Calculated properties

## Sr₃SnO [No. 166]
r²SCAN+rVV10 results
shear modulus: 35 GPa
Young's modulus: 83 GPa

## PbHg₁₀Ge₄Te₂₀ [No. 82]
r²SCAN+rVV10 results
energy of formation: -0.12 eV/atom

## Ga2SiSe5 [C2221]
r²SCAN+rVV10 results
density: 4.74 g/cm³
energy above competing phases: 53 meV/atom
cohesive energy: 3.61 eV/atom

## Ba₂TiTaO₆ [No. 225], (110) slab
r2SCAN results
surface energy: 1.37 J/m2

## Ba₃HfSn₂O₉ [No. 123], (201) slab
r2SCAN results
surface energy: 1.30 J/m2

## PtGaSi [No. 216], (111) slab, sites: 2
the study of adsorption in the RPA (on RPBE's orbitals and structures) results
energy of CO on one atom less that at its best other site, in the RPA: -0.14 eV

## Li₇Ti₁₆N₂₄ [No. 65], H at an interstitial site (Hᵢ)
r2SCAN results
binding energy of one added H atom: 1.52 eV
volume that one added H atom takes up: 1.9 Å³
change of the cell's net moment with one H atom added: 0.00 μB

## SnTaWO7 [P21/m]
r2SCAN results
density: 7.57 g/cm³
energy above competing phases: 199 meV/atom
cohesive energy: 6.15 eV/atom
states at Fermi level: 0.13 per eV per atom

## Ag₂HgGeS₄ [No. 7], (011) slab
r2SCAN results
surface energy: 0.23 J/m2

## Re₂C [No. 194], (202̄1) slab
r2SCAN results
work function: 5.06 eV

## cesium nitrate [No. 144], (011̄2) slab
r²SCAN+rVV10 results
surface energy: 0.30 J/m2

## MnPt4 [Cmmm]
r2SCAN results
largest atomic moment: 4.09 μB
magnetisation: 0.77 T
size of the spin polarisation at Fermi level: 23 %
lead of parallel spins over the best other order: 10.8 meV per magnetic atom

## Ti₄AgGa₇Al₄ [No. 71], (111) slab
RPBE results
adsorption energy of OH by RPBE: -0.80 eV

## Zr₁₂PdC₈Sb₈ [No. 166], (0001) slab
r2SCAN results
work function: 4.49 eV

## alpha-PbSnF4 [P4/nmm]
PBEsol results
theoretical band gap: 3.34 eV
lab value: PbSnF4 (fluorite, Fm-3m): band gap 3.5 eV (quenched to room temperature)

## PdSeS [P21/c]
r²SCAN+rVV10 results
energy of formation: -0.32 eV/atom